Formula, Space group, Case, Method, Remark, Result
YSeO3F, P21/m, -, HSE06 hybrid DFT, -, atomic volume 16.8 Å3/atom
2H-SnS2, P-3m1, "under biaxial strain of +1.6% in the (10-10) plane, other dimensions fixed", r²SCAN+D3(BJ), -, strain energy Es 3.211 meV per atom; ⟨σ∥⟩ (tension positive) 1.334 GPa
InBiO2, P6_3/mmc, (11-20) in-plane biaxial strain of -2.4%, PET-OMat-S (machine-learned potential), -, atomic volume 17.0 Å3/atom
hexagonal ZrO, -, [1-100] axis strained uniaxially by +1.6%, PET-MAD-S 1.6 (machine-learned potential), without LO-TO splitting, top zone-centre optical mode 541 cm-1